First-principles data

The (010) surface of Sc3TeSe (P21/m) (5.8 Å film) was studied in r2SCAN (remark: doubtful: the cell's symmetry or starting geometry may have kept it from a lower structure), where its near-Fermi-level density of states (DOS, window half-width ≈ 0.2 eV) equals 1.232 states/eV per atom.
Within PBEsol, the (11-20) surface of SnAuHf4N2 (#187) (4.8 Å film) is found to have a near-Fermi-level density of states (DOS, window half-width ≈ 0.2 eV) of 0.619 states/eV per atom.
Within LDA, Sn4Cu (#125) is found to have a near-Fermi-level density of states (DOS, window half-width ≈ 0.2 eV) of 0.401 states/eV per atom.
Within optPBE-vdW, the (110) surface of V2Ta3C5 (#139) (8.7 Å film) is found to have a near-Fermi-level density of states (DOS, window half-width ≈ 0.2 eV) of 0.560 states/eV per atom.